When 2H-YCuO2 (space group P63/mmc) (-0.8% biaxial strain in the (10-10) plane) is calculated with GGA-PBEsol, the lowest ω_opt(Γ) (< 0 if imaginary) is 29.96 cm-1, the orientation-averaged phonon thermal conductivity at 300 K is 15.47 W/(m K), the lattice contribution to the thermal conductivity normal to the c axis at 300 K is 14.92 W/(m K), the lattice contribution to the c-axis thermal conductivity at 300 K is 16.57 W/(m K) and the average lattice thermal conductivity of the isotopically pure crystal at 300 K is 15.68 W/(m K).
When YZnPO (space group R-3m) (shear strain of +2.25% between the [1-100] and [11-20] directions) is calculated with HSE06, the lowest ω_opt(Γ) (< 0 if imaginary) is 91.01 cm-1.
When tungstenite (WS2) (space group P63/mmc) is calculated with PET-MAD-S 1.6+D3(BJ) (machine-learned potential), the lowest ω_opt(Γ) (< 0 if imaginary) is 28.31 cm-1.
We ran PET-OMat-S (machine-learned potential) on TiSiO4 (space group P2/c) and found that its lowest ω_opt(Γ) (< 0 if imaginary) is 162.3 cm-1, its orientation-averaged phonon thermal conductivity at 300 K is 7.463 W/(m K) and its average lattice thermal conductivity of the isotopically pure crystal at 300 K is 7.495 W/(m K).
We ran GGA-PBEsol on ZrNi2B2 (space group I4/mmm) and found that its lowest ω_opt(Γ) (< 0 if imaginary) is 189.8 cm-1, its phonon contribution to the basal-plane electrical resistivity at 300 K is 20.44 uOhm cm, its c-axis ρ_e-ph at 300 K is 8.695 uOhm cm, its electron-phonon mass enhancement parameter λ is 0.331 and its electron mean free path λ (300 K) is 8.026 nm.
We ran GGA-PBEsol on YGaCO (space group R-3m) (lattice parameters set to YAlCO values) and found that its lowest ω_opt(Γ) (< 0 if imaginary) is 87.98 cm-1.
When Nb2MoPt (space group Fm-3m) is calculated with r²SCAN, the lowest ω_opt(Γ) (< 0 if imaginary) is 112.5 cm-1.
When SnGe5N8 (space group F-43m) (biaxially strained by -0.8% in the (001) plane) is calculated with r²SCAN, the lowest ω_opt(Γ) (< 0 if imaginary) is 152.9 cm-1, the orientation-averaged phonon thermal conductivity at 300 K is 33.63 W/(m K), the lattice contribution to the thermal conductivity normal to the c axis at 300 K is 32.98 W/(m K), the lattice contribution to the c-axis thermal conductivity at 300 K is 34.92 W/(m K) and the average lattice thermal conductivity of the isotopically pure crystal at 300 K is 35.40 W/(m K).
We ran GGA-PBEsol on YNi2GeP (space group I4mm) and found that its lowest ω_opt(Γ) (< 0 if imaginary) is 113.8 cm-1, its phonon contribution to the basal-plane electrical resistivity at 300 K is 21.26 uOhm cm, its c-axis ρ_e-ph at 300 K is 10.31 uOhm cm, its electron-phonon mass enhancement parameter λ is 0.307 and its electron mean free path λ (300 K) is 8.489 nm.
We ran HSE06 on Sr2LuFeO6 (space group Fm-3m) (remark: not the ground state) and found that its lowest ω_opt(Γ) (< 0 if imaginary) is -113.8 cm-1.
When HgPt3Al8 (space group Pm-3m) is calculated with MACE-MPA-0 (machine-learned potential), the lowest ω_opt(Γ) (< 0 if imaginary) is 83.89 cm-1.
When Zn2STe (space group P3m1) (+2% axial strain in the [11-20] direction) is calculated with HSE06, the lowest ω_opt(Γ) (< 0 if imaginary) is 36.85 cm-1.